DFT results

crystal; space group; functional; result
RuTi2Mg3; P4/mmm; PET-OMat-S (machine-learned potential); "elastic constant C44 36.76 GPa; Poisson's ratio (Hill average) 0.319; longitudinal speed of sound in a polycrystal 5.039 km/s; transverse speed of sound in a polycrystal 2.596 km/s; elastic Debye temperature 324.8 K"
SnInAgTe4; I-4; MACE-MPA-0+D3(BJ) (machine-learned potential); "elastic constant C44 17.53 GPa; Poisson's ratio (Hill average) 0.326; longitudinal speed of sound in a polycrystal 2.712 km/s; transverse speed of sound in a polycrystal 1.379 km/s; elastic Debye temperature 142.8 K"
InGa3Al2N6; P3m1; PET-OMat-S (machine-learned potential); "elastic constant C44 85.04 GPa; Poisson's ratio (Hill average) 0.248; Vickers hardness (empirical estimate) 15.03 GPa; longitudinal speed of sound in a polycrystal 7.484 km/s; transverse speed of sound in a polycrystal 4.331 km/s; elastic Debye temperature 624.3 K"
SnZr2Ag; I4/mmm; MACE-MPA-0 (machine-learned potential); "elastic constant C44 68.81 GPa; Poisson's ratio (Hill average) 0.337; longitudinal speed of sound in a polycrystal 4.419 km/s; transverse speed of sound in a polycrystal 2.191 km/s; elastic Debye temperature 265.2 K"
CuLa3N3; P4/mmm; PET-OMat-S (machine-learned potential); "elastic constant C44 44.79 GPa; Poisson's ratio (Hill average) 0.285; longitudinal speed of sound in a polycrystal 5.138 km/s; transverse speed of sound in a polycrystal 2.815 km/s; elastic Debye temperature 357.6 K"
AgMoHf2; Fm-3m; DFT-LDA; "elastic constant C44 73.45 GPa; Poisson's ratio (Hill average) 0.344; longitudinal speed of sound in a polycrystal 4.348 km/s; transverse speed of sound in a polycrystal 2.122 km/s; elastic Debye temperature 272.5 K"
Sn2Si3C4Ge; P3m1; PET-MAD-S 1.6 (machine-learned potential); "elastic constant C44 86.30 GPa; Poisson's ratio (Hill average) 0.233; Vickers hardness (empirical estimate) 13.89 GPa; longitudinal speed of sound in a polycrystal 7.218 km/s; transverse speed of sound in a polycrystal 4.259 km/s; elastic Debye temperature 576.4 K"
Mg6NPSb2; Fm-3m; GGA-PBEsol; "elastic constant C44 37.47 GPa; Poisson's ratio (Hill average) 0.237; longitudinal speed of sound in a polycrystal 5.747 km/s; transverse speed of sound in a polycrystal 3.374 km/s; elastic Debye temperature 415.8 K"
Hf2W3Mn; R-3m; MACE-MPA-0 (machine-learned potential); "elastic constant C44 79.74 GPa; Poisson's ratio (Hill average) 0.325; longitudinal speed of sound in a polycrystal 4.819 km/s; transverse speed of sound in a polycrystal 2.452 km/s; elastic Debye temperature 315.2 K"
InSrBa2N; P4/mmm; MACE-MPA-0 (machine-learned potential); "elastic constant C44 21.64 GPa; Poisson's ratio (Hill average) 0.282; longitudinal speed of sound in a polycrystal 3.292 km/s; transverse speed of sound in a polycrystal 1.815 km/s; elastic Debye temperature 185.2 K"
CaBa2Sb2; P-3m1; PET-MAD-S 1.6 (machine-learned potential); "elastic constant C44 17.75 GPa; Poisson's ratio (Hill average) 0.301; longitudinal speed of sound in a polycrystal 3.230 km/s; transverse speed of sound in a polycrystal 1.722 km/s; elastic Debye temperature 165.8 K"
MgB2GeO6; R-3; MACE-MPA-0 (machine-learned potential); "elastic constant C44 70.29 GPa; Poisson's ratio (Hill average) 0.237; longitudinal speed of sound in a polycrystal 8.630 km/s; transverse speed of sound in a polycrystal 5.066 km/s; elastic Debye temperature 803.3 K"
Nb2SiP; P4mm; PET-OMat-S (machine-learned potential); "elastic constant C44 17.76 GPa; Poisson's ratio (Hill average) 0.336; longitudinal speed of sound in a polycrystal 5.977 km/s; transverse speed of sound in a polycrystal 2.972 km/s; elastic Debye temperature 395.0 K"
Zn2Cd3SeTe4; R3m; PET-OMat-S (machine-learned potential); "elastic constant C44 14.11 GPa; Poisson's ratio (Hill average) 0.320; longitudinal speed of sound in a polycrystal 3.307 km/s; transverse speed of sound in a polycrystal 1.702 km/s; elastic Debye temperature 178.2 K"
Al4PAs2Sb; R3m; MACE-MPA-0 (machine-learned potential); "elastic constant C44 29.31 GPa; Poisson's ratio (Hill average) 0.313; Vickers hardness (empirical estimate) 4.876 GPa; longitudinal speed of sound in a polycrystal 5.777 km/s; transverse speed of sound in a polycrystal 3.014 km/s; elastic Debye temperature 348.2 K"
Ga4InN5; I-4m2; SevenNet-l3i5 (machine-learned potential); "elastic constant C44 112.0 GPa; Poisson's ratio (Hill average) 0.291; Vickers hardness (empirical estimate) 11.93 GPa; longitudinal speed of sound in a polycrystal 6.619 km/s; transverse speed of sound in a polycrystal 3.591 km/s; elastic Debye temperature 513.1 K"